First-principles data

1. tetragonal BiSnCa₂N (P4/mmm, no. 123): DFT (r2SCAN) energy of formation -0.71 eV per atom
2. Rb3AgMg2Cl9 (P-3m1): r²SCAN+rVV10 energy of formation -1.95 eV per atom
3. tetragonal Fe₅Si (P4/mmm, no. 123): DFT (r2SCAN) energy of formation -0.10 eV per atom
4. tetragonal AlNi₁₅Hf₄ (P4/mmm, no. 123): DFT (r2SCAN) energy of formation -0.47 eV per atom
5. Ca7H12At2 (P-6): DFT (r2SCAN) energy of formation -0.74 eV per atom
6. orthorhombic Fr₂P₂S₆ (Immm, no. 71): r²SCAN+rVV10 energy of formation -0.82 eV per atom
7. rhombohedral YInB₂O₆ (R3̄, no. 148): DFT (r2SCAN) energy of formation -2.82 eV per atom
8. trigonal AlInTeO₆ (P3̄1c, no. 163): DFT (r2SCAN) energy of formation -1.97 eV per atom
9. monoclinic C₄H₇N₅O₂ (P2₁/c, no. 14): r²SCAN+rVV10 energy of formation -0.26 eV per atom
10. tetragonal Rb₃CsTe₂ (P4̄m2, no. 115): r²SCAN+rVV10 energy of formation -1.20 eV per atom
11. monoclinic In₄HgI₂Cl₂ (C2/m, no. 12): r²SCAN+rVV10 energy of formation -0.64 eV per atom
12. monoclinic Co₂CuF₉ (C2, no. 5): r²SCAN+U energy of formation -1.92 eV per atom
13. Zr4AgAu (P4/mmm): DFT (r2SCAN) energy of formation -0.28 eV per atom
14. Ca2HfMoO6 (P21/c): r²SCAN+U energy of formation -3.18 eV per atom
15. triclinic C₁₇H₁₆Cl₂N₂ (P1̄, no. 2): r²SCAN+rVV10 energy of formation -0.03 eV per atom
16. Ca2MgAgN (P4/mmm): DFT (r2SCAN) energy of formation -0.55 eV per atom
17. InGaMoO6 (P42nm): DFT (r2SCAN) energy of formation -1.95 eV per atom
18. tetragonal FeWTa₂ (P4/mmm, no. 123): DFT (r2SCAN) energy of formation -0.05 eV per atom
19. Y8AgIn3 (P63mc): DFT (r2SCAN) energy of formation -0.43 eV per atom
20. monoclinic URb₂CsBr₆ (P2₁/c, no. 14): r²SCAN+U energy of formation -1.95 eV per atom
21. C10H18N8O14U (P-1): r²SCAN+rVV10 energy of formation -0.47 eV per atom
22. monoclinic Ti₂Hf₄Ge₃C₃ (C2/c, no. 15): DFT (r2SCAN) energy of formation -0.88 eV per atom
23. tetragonal Zn₄IrNi₂ (I4/mmm, no. 139): DFT (r2SCAN) energy of formation -0.24 eV per atom
24. rhombohedral CuLi₄At₅ (R3m, no. 160): r²SCAN+rVV10 energy of formation -0.89 eV per atom
25. Ca2TaPt4Ge3 (P-4m2): DFT (r2SCAN) energy of formation -0.80 eV per atom
26. monoclinic CrMg₂Br₆ (C2/m, no. 12): r²SCAN+U+rVV10 energy of formation -1.45 eV per atom
27. HfTaCr4 (F-43m): DFT (r2SCAN) energy of formation 0.06 eV per atom
28. LiCeBe2H8 (P-3): DFT (r2SCAN) energy of formation -0.36 eV per atom
29. monoclinic Zr₂MnK₃Te₆ (C2/m, no. 12): r²SCAN+rVV10 energy of formation -1.09 eV per atom
30. Ta5VFe4 (P4/mmm): DFT (r2SCAN) energy of formation -0.04 eV per atom
31. rhombohedral Zn₆Ir₂Mg (R3̄m, no. 166): DFT (r2SCAN) energy of formation -0.22 eV per atom
32. tetragonal TaCs₂Br₅Cl (I4mm, no. 107): r²SCAN+rVV10 energy of formation -1.65 eV per atom